{"formula": "H-terminated Si(100)-(2×1) (one H per dimer atom)", "case": "band of the C-C stretch of CH3 bonded to C (mixed with the C-C stretch of CH bonded to two C; the higher in wavenumber of 2 such; 2 modes per cell) at the reacting site after the step Si-H* + Ir(acac)3 → Si-Ir(acac)2* + Hacac, slab model with a cell area of 1.2 nm²", "xc": "rev-vdW-DF2", "remark": "the product may have lower forms", "mean length of the stretching bonds [Å]": 1.505}
{"formula": "a-GeSe₂", "case": "one Ne atom, site of lowest insertion energy in one supercell, nearest atom of the unperturbed glass 3.45 Å from its center, tightest contact Ne–Se 3.50 Å", "xc": "PBE0-D3(BJ) on r²SCAN+rVV10 geometries", "remark": "not checked against measurements; a learned potential made the glass", "solution energy (from the free gas, negative if bound) [eV]": -0.07}
{"formula": "a-InGaZnO (In:Ga:Zn = 1:3:6)", "case": "Zn atom (bonded to 3 O and 1 H; to 4 O without the defect; 1.68 Å from the defect) at an O vacancy holding two H (charge +2; as one H on metal and a hydroxyl; the missing O was bonded to 4 Zn; nearest metals Zn at 1.8 Å, Zn at 2.1 Å, Zn at 2.7 Å, Zn at 2.9 Å and Ga at 3.5 Å)", "xc": "r²SCAN", "remark": "such values missed their lab check; a learned potential made the glass", "quadrupole coupling C_Q of ⁶⁷Zn [MHz]": -10.8, "field-gradient asymmetry η": 0.59}
{"formula": "a-InGaZnO (In:Ga:Zn = 3:2:1)", "case": "O atom (bonded to 2 In, 1 Ga and 1 Zn; 3.05 Å from the defect) at an O vacancy holding one H (charge +1; as H on metal; the missing O was bonded to 1 In and 2 Ga; nearest metals Ga at 1.7 Å, Ga at 2.1 Å, In at 2.5 Å, Ga at 3.0 Å and Zn at 3.6 Å)", "xc": "r²SCAN", "remark": "not checked against measurements; a learned potential made the glass; without the cell's charged background, about 0.2 eV higher per unit of positive charge; with the core hole its sign may differ", "initial-state O 1s binding-energy shift (relative to its element's mean in the defect-free film) [eV]": -0.10, "initial-state O 1s binding-energy shift (relative to the same atom without the defect) [eV]": -0.06}
{"formula": "splitting of Si(GeH₃)₂(OH)-GeH₃ (model cluster for SiGe) at its Si–Ge bond by the OH⁻ anion together with the N(CH₃)₄⁺ cation in aqueous medium", "case": "3 additional explicit water molecules, 1 M preassociated etchant, associative pathway", "xc": "LC-ωPBE-D3(BJ)/SMD//B3LYP-D4", "remark": "this method missed its lab check; in ωB97M-V/SMD it lies below a neighboring minimum, so is no barrier from that side; the vibrations don't confirm a saddle", "Gibbs energy of the second transition state relative to the separated reactants (Si-Ge breaks, 25 °C) [kJ/mol]": 12.3}
{"formula": "MgO(111) surface carrying 13.1 bridging OH groups per nm²", "case": "gain peak (mostly the O-H stretch of OH bonded to three Mg) in the infrared difference spectrum (after less before, reacting groups only, field normal to the surface, 20 cm-1 line width) of the step O-H* + Hf(NMe2)4 → O-Hf(NMe2)3* + HNMe2, slab model with a cell area of 0.9 nm²", "xc": "r²SCAN+rVV10", "remark": "not checked against measurements; the product may have lower forms", "infrared intensity gained (per cell, as that of one line of the same height) [km/mol]": 6.0}
{"formula": "adsorbate-free Ti (0001) facet", "case": "N atom (in C5H14NSi; bonded to 2 C and Si, and to Ti of the surface) of reacted SiMe3(NMe2) (split into C5H14NSi (on Ti) and H (on Ti)), adsorbate coverage of 0.84 per nm²", "xc": "r²SCAN ΔSCF on r²SCAN+rVV10 geometries", "remark": "its lab check passed, but had no case like this; other products may be lower", "core-level N 1s binding energy (from the Fermi level, calibrated to one measured line) [eV]": 399.43}
{"formula": "interstitial O near the HfO₂/GaN(0001) interface", "case": "5.4 Å into the GaN from interface 2, the N face, (000-1), of GaN against HfO2, bonded to 4 Ga at charge +2, bonded to 2 Ga + 1 N at charge 0", "xc": "TASK", "remark": "one site in one model; a metastable level in HSE06; includes a wider rearrangement of the stack; the defect moves or rebonds away from this site; the same calculation in HSE06 missed its lab check", "transition level above valence band of GaN (+2/+1) [eV]": 1.21, "transition level above valence band of GaN (+1/0) [eV]": 0.88}
{"formula": "SiO₂ on Si₀.₅Ge₀.₅(001) pseudomorphic to Si", "case": "O atom (bonded to 2 Si at 1.62 to 1.65 Å with an angle of 150°; 3.2 Å from the defect's centre; 0.7 Å into the amorphous SiO2 from the interface) at a Si dangling bond (backed by three O) (charge 0; spin moment 1 μB; 3.2 Å into the amorphous SiO2 from the interface) in a stack", "xc": "PBEsol ΔSCF on HSE06 geometries", "remark": "atoms' shifts narrowly missed their lab check; one small model of the interface; the alloy is an ordered stand-in; the mean of any spin-split line", "core-level O 1s binding-energy shift (relative to the mean line inside the amorphous SiO2 without the defect) [eV]": -0.65}
{"formula": "Ruddlesden-Popper Sr₅Ti₄O₁₃ with 1 Ti replaced by Sn per 2 formula units", "case": "stress-free, space group C2, the ideal Ruddlesden-Popper cell's axes a ≤ b", "xc": "PBEsol on r²SCAN+rVV10 geometries", "remark": "not checked against measurements", "mean Born effective charge of Sr along a [e]": 2.47, "mean Born effective charge of Sr along b [e]": 2.47, "mean Born effective charge of Sr along c [e]": 2.66, "mean Born effective charge of Ti along a [e]": 6.95, "mean Born effective charge of Ti along b [e]": 6.95, "mean Born effective charge of Ti along c [e]": 6.20}
{"formula": "shorted FeCAP made of (001)-oriented Pca21 ZrO₂ and Mo(110) electrodes", "case": "8 cation planes thick, bcc Mo strained to fit the film, abrupt single-domain model, polarization counted from cubic fluorite, with 1/2 O added for each outermost cation at its top interface, at the top electrode", "xc": "r²SCAN+rVV10", "remark": "this method missed its lab check; includes any change in the interface's bonding", "change in the electron barrier on polarization switching (pointing away from the electrode minus toward it) [eV]": -0.10, "effective screening length [Å]": -0.008}
{"formula": "amorphous In-Zn oxide (In:Zn = 2:1)", "case": "In atom (with a share of the trapped electrons; neighbours O at 2.13, 2.15, 2.18 and 2.20 Å; nearest metal In at 2.81 Å; 4.08 Å from the defect) at interstitial H (charge -1; as a hydroxyl; nearest metals In at 2.4 Å, In at 2.5 Å, In at 2.6 Å, Zn at 2.6 Å and In at 2.9 Å)", "xc": "r²SCAN ΔSCF", "remark": "not checked against measurements; a learned potential made the glass; the structure isn't a minimum in HSE06; it may ionize in a larger cell; metals trap two of the electrons, and in HSE06 such forms are almost never as stable as charge +1; includes a lasting rearrangement of the glass; without the cell's charged background, about 0.2 eV higher per unit of positive charge", "core-level In 3d binding-energy shift (relative to its element's mean in the defect-free film) [eV]": -0.49}